Calculated properties

formula	space group	theory	average second-order on-site IFC of Gd atoms [N/m]	average second-order on-site IFC of Sc atoms [N/m]	average second-order on-site IFC of Si atoms [N/m]
GdScSi	I4/mmm, no. 139	r2SCAN	91	96	97